HSE06 ΔSCF on r²SCAN+rVV10 geometries predicts that a surface Zn atom (bonded to 4 O; 1.1 Å below the adsorbate-free surface's top heavy atom) beside intact adsorbed WF6 on amorphous InGaZnO4 surface at a coverage of 6.9 OH per nm² (at a coverage of 0.86/nm²) (remark: its lab check passed, but had no case like this; one small patch, and a learned potential made the glass; the surface is metastable, as it has a lower form; a bond of the surface opens) has a Zn 2p3/2 binding energy shift relative to the substrate peak of 1.12 eV. harmonic transition-state theory on rev-vdW-DF2 gives the step in which adsorbed CH3NCCH2 and adsorbed O react to give adsorbed CH3NCCH and adsorbed OH on Ru(10-11) (remark: this method missed its lab check on barriers) a log10 k_fwd (s⁻¹ per site, unit coverages) at 200 °C of -1.5, a log10 k_fwd (s⁻¹ per site, unit coverages) at 300 °C of 1.1, a log10 k_fwd (s⁻¹ per site, unit coverages) at 400 °C of 2.9 and a 300 °C reverse rate constant per site at unit coverages, log10(k/s⁻¹) of 2.6. PBEsol at r²SCAN's lattice gives the H–C complex (H(i)–C(O)) in corundum (Al2O3) (defect charge -1, C1 point symmetry) a C–H bond length at the defect of 1.095 Å. r²SCAN+rVV10 gives wurtzite GaN with Zn on 12.5% of the cation sites and Zr on 12.5% of the cation sites (stress-free, one quasi-random Ga36Zn6Zr6N48 cell, lowest unconstrained path found for polarization reversal in 48 formula units) a volume per cation site (TS) of 24.24 Å^3, a c/a at the transition state of 1.617 and a calculated band gap (at the transition state) of 1.61 eV. HSE06-D3(BJ)//r²SCAN+rVV10 predicts that the reaction O-[C3H9Si]* + AlCl3 → O-AlCl2* + [C3H9Si]Cl at a full inhibitor layer of (dimethylamino)trimethylsilane (bound by SiMe3(NMe2) + H* → SiC3H9* + C2H7N; 0.7 per nm²) on methyl-functionalized amorphous SiO2 (model of SiOCH) with 2.8 Si-CH3/nm² and 1.4 OH/nm² (1.45 nm² of surface per supercell) (remark: not checked against measurements; one patch of a glass that a learned potential made; the slab may have a lower form) has a TS energy relative to separated reactants of 0.12 eV, an activation barrier from the adsorbed state of 1.37 eV, a reaction energy to the adsorbed products, relative to the separated reactants of -1.13 eV and a reaction energy to the fully separated products, referenced to the separated reactants of 0.06 eV. DFT-PBEsol predicts that wurtzite AlN with Ca on 16.7% of the cation sites and Hf on 16.7% of the cation sites ((0001) film at +2% biaxial strain, one quasi-random Al32Ca8Hf8N48 cell, single domain) (remark: the same calculation in r2SCAN+rVV10 missed its lab check) has an effective piezoelectric coefficient d33,f of a clamped film along the film normal of 14.34 pm/V. r²SCAN ΔSCF on r²SCAN+rVV10 geometries gives a C atom (in CH2O2; bonded to H and 2 O, and to Si of the surface) of reacted HCOOH (inserted into a surface Si-Si bond) on Si(100)-(2×1), with one OH and one H on each dimer, and every OH on the same side of the row (coverage 0.85 per nm²) (remark: not checked against measurements; other products may be lower) a C 1s BE relative to that of C coordinated to H and 2 O in HCOOH vapor of -4.11 eV, an initial-state part of the C 1s shift (relative to C bonded to H and 2 O in gaseous HCOOH) of -0.86 eV and a final-state (screening) part of the C 1s shift (relative to C bonded to H and 2 O in gaseous HCOOH) of -3.25 eV. harmonic transition-state theory on rev-vdW-DF2 predicts that the reaction Al(CH3)3I* → Al(CH3)3* + I* on Cu(111) (remark: this method missed its lab check on barriers; an adsorbate has partly split; only an estimate, as no saddle converged) has a log10 of the forward rate coefficient in s⁻¹ at 200 °C of 11.7, a log10 of the forward rate coefficient in s⁻¹ at 300 °C of 11.9 and a log10 of the forward rate coefficient in s⁻¹ at 400 °C of 12.0. r²SCAN ΔSCF on r²SCAN+rVV10 geometries gives a surface Ni atom (bonded to 6 Al and 4 Ni, and to C of the adsorbate; level with the adsorbate-free surface's top heavy atom) beside reacted CF3 (split into CF2 (on Ni) and F (on Al)) on bare (110) face of NiAl (at a coverage of 1.08/nm²) (remark: its lab check passed, but had no case like this; other products may be lower) a Ni 2p3/2 BE (vs. EF, one-point calibration to experiment) of 853.60 eV, a Ni 2p3/2 binding energy shift relative to the substrate peak of 0.73 eV, an initial-state component of the Ni 2p3/2 binding energy shift with respect to the substrate line of 0.85 eV and a final-state component of the Ni 2p3/2 CLS (referenced to the substrate line) of -0.12 eV. HSEsol predicts that the H–H complex (H(i)–H(i)) in cuprite (Cu2O) (lowest formation energy configuration for each q) (remark: the supercell may bias an open shell's anisotropy; not checked against measurements) has a lowest principal value of the defect elastic dipole, q = +1, Fermi energy at the valence-band maximum (expansion positive) of 9.9 eV, a P2 (principal elastic dipole components ordered P1 ≤ P2 ≤ P3, positive = expansive), q = +1, EF = E_VBM of 11.0 eV and a largest principal value of the elastic dipole tensor in charge state +1 with the Fermi level at the VBM (positive for lattice expansion) of 12.6 eV. rev-vdW-DF2//r²SCAN+rVV10 gives trichloro(cyclopentadienyl)hafnium adsorbed on a full inhibitor layer of bis(dimethylamino)dimethylsilane (bound by SiMe2(NMe2)2 + H* → SiC4H12N* + C2H7N; 1.7 per nm²) on a-HfO2 with a surface OH coverage of 6.7 per nm² (1.19 nm² of surface per supercell) (remark: not checked against measurements; one patch of a glass that a learned potential made) a molecular adsorption energy (negative if bound) of -0.49 eV. PBE0-D3(BJ) predicts that gaseous GaMe2(hmds) (hmds: bis(trimethylsilyl)amido) has a coordination bond length Ga-C, central atom to ligand of 1.957 Å, a coordination bond length Ga-N, central atom to ligand of 1.864 Å, a central Ga atomic charge from intrinsic atomic orbitals of 0.95 e and an atoms-in-molecules (AIM) charge of the central Ga atom of 1.44 e. ωB97M-V//ωB97X-D3(BJ) gives the reaction SbClBr2⁺(g) → SbClBr(g) + Br⁺(g) (remark: not checked against measurements) a dissociation energy at 0 K of 4.42 eV. harmonic transition-state theory on r²SCAN+rVV10//rev-vdW-DF2 gives loss of a C atom from CH3C* to the Al-terminated Al3Ta(110) surface, leaving CH3* + C* (remark: the same calculation in rev-vdW-DF2 missed its lab check on barriers) a log10 of the forward rate coefficient in s⁻¹ at 200 °C of -7.9, a log10 of the forward rate coefficient in s⁻¹ at 300 °C of -4.2 and a log10 of the forward rate coefficient in s⁻¹ at 400 °C of -1.6. DFT-HSE06 gives Re substituting for Mo adjacent to V_Te in free-standing monolayer 2H-MoTe2 (remark: the spin is unsure; such sites, shapes and spins missed their lab check) a spin magnetic moment per supercell, charge state -1 of 2 μB. B2GP-PLYP-D3(BJ)//ωB97X-D3(BJ) predicts that the gas-phase dissociative ionization e⁻ + GeH3(NMe2) → GeH3 + NMe2⁺ + 2 e⁻ (remark: not checked against measurements; a ground state's spin is unsure; the ion is taken intact, though it has a lower isomer) has a 0 K thermochemical threshold energy of 11.87 eV. harmonic transition-state theory on optB88-vdW//rev-vdW-DF2 predicts that CH3C(C)CH2(ads) → CH3C(C)CH(ads) + H(ads) on the Mo(110) surface (remark: the same calculation in rev-vdW-DF2 missed its lab check on barriers) has a log10 of the forward rate coefficient in s⁻¹ at 200 °C of 9.6, a log10 of the forward rate coefficient in s⁻¹ at 300 °C of 10.3, a log10 of the forward rate coefficient in s⁻¹ at 400 °C of 10.8 and a 300 °C reverse rate constant per site at unit coverages, log10(k/s⁻¹) of 4.7. r²SCAN+rVV10 gives an isolated GaN(10-10) slab of 6 cation planes built from the P6_3mc wurtzite phase (εxx = εyy = +2%, clean slab) (remark: not checked against measurements) an average Bader charge on the cations of cation plane 1, counting inwards from the surface (mean of the two sides) of 1.59 e, an average Bader charge on the cations of cation plane 2, counting inwards from the surface (mean of the two sides) of 1.62 e and an average Bader charge on the cations of cation plane 3, counting inwards from the surface (mean of the two sides) of 1.61 e. HSE06 on r²SCAN geometries predicts that a Ga atom (bonded to 4 O; 3.34 Å from the defect) at an O vacancy (charge 0; the missing O was bonded to 1 In and 2 Ga; nearest metals In at 1.7 Å, Ga at 1.8 Å, Ga at 2.5 Å, Ga at 3.3 Å and In at 3.4 Å) in amorphous In-Ga oxide (In:Ga = 2:1) (remark: such values missed their lab check; a learned potential made the glass; includes a lasting rearrangement of the glass) has a nuclear quadrupole coupling constant C_Q of ⁷¹Ga of 7.9 MHz. r²SCAN+rVV10 gives a shorted metal-ferroelectric-metal structure of Pca2_1 Hf0.5Zr0.5O2(111) with Ru(0001) as top and bottom electrodes (6 cation planes thick, ordered alloy, hcp Ru strained to fit the film, abrupt single-domain model, polarization counted from cubic fluorite, planes counted from the interface that the polarization points away from) (remark: not checked against measurements) an out-of-plane polar shift between the cation and anion sublattices at cation layer 1 of 0.16 Å, an out-of-plane polar shift between the cation and anion sublattices at cation layer 2 of 0.19 Å, an out-of-plane polar shift between the cation and anion sublattices at cation layer 3 of 0.18 Å, an out-of-plane polar shift between the cation and anion sublattices at cation layer 4 of 0.18 Å, an out-of-plane polar shift between the cation and anion sublattices at cation layer 5 of 0.18 Å and an out-of-plane polar shift between the cation and anion sublattices at cation layer 6 of 0.23 Å. r²SCAN+rVV10 predicts that the reaction Cl* + H* → HCl(g) (recombinative desorption) at the two atoms of one dimer (Ge-Cl and Ge-H) on (001)-(2×1) surface of Si0.5Ge0.5 strained to silicon (−2.0%), hydrogen-terminated away from the reaction site (slab model with a 2.36 nm² lateral cell) (remark: not checked against measurements; one random arrangement of the alloy) has a reaction energy to the separated products of 2.11 eV, a ΔE(ads. products), pre-desorption reaction energy of 1.81 eV and an energy needed to release the adsorbed product into the gas phase of 0.29 eV. PBEsol (partly with r²SCAN force constants) + T-matrix and Boltzmann transport predicts that Mg-site Ba (Ba(Mg)) in MgO (zero net charge) (remark: the same calculation in r2SCAN missed its lab check) has a defect density required to reduce the lattice thermal conductivity by 10% at 300 K of 1.3e+19 cm^-3 and a defect density required to reduce the lattice thermal conductivity by 50% at 300 K of 1.9e+20 cm^-3. r²SCAN+rVV10 predicts that pseudomorphic Zr on TiN(111), with a full layer of O in the places of the next N (1 monolayer) (remark: an idealized termination) has an electronic work function (EWF) of 4.22 eV, a minimum first-layer–substrate O distance of 2.34 Å, a QTAIM (Bader) charge per atom of the first layer of 0.68 e, a magnitude of the Hirshfeld spin moment per top-layer atom of 0.89 μB and a surface-layer d-band centre with respect to the Fermi level of 1.44 eV. r²SCAN-D4//ωB97X-D3(BJ) predicts that the gas-phase dissociation SiMe2Et → SiMe2 + C2H5 (remark: not checked against measurements) has a bond dissociation energy D_0 of 2.59 eV. transition-state theory on r²SCAN+rVV10 predicts that the reaction Si-H + HF → Si-F + H2 of one molecule with one Si-H bond in a-Si:H with 10 at.% H (H12Si108 model) (at one 1.49 Å bond picked for a low transition state, with the attacked Si bonded to H at 1.49, H at 1.49, Si at 2.30 and Si at 2.30 Å, and the leaving H to Si at 1.49 Å, the 2nd of 2 such) (remark: not checked against measurements; a learned potential made the glass; other bonds change too; may be several orders of magnitude too high; the highest of 2 saddles; no tunnelling or back reaction) has a log10 rate coefficient (s⁻¹, molecule already at the bond, 25 °C) of -11.8. r²SCAN-D4//PBE0-D3(BJ) predicts that the gas-phase reaction [CH3][N]1[SiH]2[N]([CH3])[C]12[CH3] → [CH3][N]1[Si]2[N]([CH3])[C]12[CH3] + H (remark: not checked against measurements) has a reaction enthalpy ΔrH at T = 298 K of 288.8 kJ/mol. ωB97X-D3(BJ) predicts that the gas-phase abstraction Rh(C2H4)2(acac) + CH3 → Rh(CH3C(O)CHC(CH2)O)(C2H4)2 + CH4 (acac: acetylacetonate) has a d(C-H) for the reacting bond of reactant 1 of 1.10 Å, a MBO(C–H) for the reacting bond in the first reactant of 0.96, a Hirshfeld atomic charge on rhodium in reactant 1 of 0.36 e and a reaction-centre C charge in the first reactant by Hirshfeld partitioning of -0.12 e. r²SCAN with a full core hole predicts that an O atom (of a hydroxyl; neighbours Ga at 1.86 Å (which has 4 O), In at 2.14 Å (5 O); H at 1.038 Å; 1.04 Å from the defect) at interstitial H (charge +1; as a hydroxyl; nearest metals Ga at 2.4 Å, In at 2.7 Å, Ga at 2.8 Å, In at 2.9 Å and In at 3.1 Å) in non-crystalline In-Ga oxide of metal composition In:Ga = 1:1 (broadening = 1 eV, energy calibrated to expt. ZnO peak) (remark: such values missed their lab check; a learned potential made the glass; includes a lasting rearrangement of the glass) has an E_onset (O K-edge, σ = 0.25 Mb) of 532.92 eV, a centroid energy of the O K-edge absorption spectrum between 528 and 548 eV of 539.77 eV, an O K-edge XANES peak energy (peak 1 of 4) of 534.7 eV, an absorption peak position E_peak at the O K edge (peak 2 of 4) of 537.6 eV, an oxygen K-edge NEXAFS peak position (3rd peak out of 4) of 540.5 eV and an O K-edge XAS peak position (4th of 4 peaks) of 543.8 eV. r²SCAN+rVV10 gives MoOCl4 adsorbed on a full inhibitor layer of acetylacetone (enol) (bound by Hacac → C5H7O2* + ½ H2; 3.4 per nm²) on bare (100) face of TiN (1.78 nm² of surface per supercell) (remark: not checked against measurements; its electronic state is in doubt; the adsorbed precursor is ionized, so this holds only at about one per cell) a molecular adsorption energy (negative if bound) of -2.74 eV. r²SCAN + a Boltzmann size-effect model predicts that YIr2Si2 (space group I4/mmm) (monocrystalline with (100) top facet, current flow along [010], zero surface specularity) (remark: not checked against measurements; its bulk resistivity comes from a calculation that missed its lab check) has a film resistivity ρ at t = 5 nm, T = 295 K of 48.5 μΩ cm, a film resistivity ρ at t = 10 nm, T = 295 K of 37.1 μΩ cm and a film resistivity ρ at t = 20 nm, T = 295 K of 30.8 μΩ cm. scalar-relativistic PBE0 predicts that the Ge + W system (two neutral atoms in free space) (lowest electronic state obtained, classical binary collision, repulsive part of the potential only, energy in the centre-of-mass frame) (remark: not checked against measurements) has a σMT(E = 100 eV) of 4.60 Å², a σMT(E = 300 eV) of 2.94 Å², a σMT(E = 1000 eV) of 1.66 Å² and a σMT(E = 3000 eV) of 0.938 Å². DFT-HSE06 predicts that O vacancy near the amorphous Al2O3/amorphous InGaZn4O7 interface (depth in a-Al2O3 = 0.2 Å, relative to interface 1) (remark: one site in one model; a metastable level; a nearby site is lower; a lower state of another sort isn't counted; this method missed its lab check) has a thermodynamic transition level ε(+1/0) relative to the valence band maximum of amorphous InGaZn4O7 of 2.21 eV.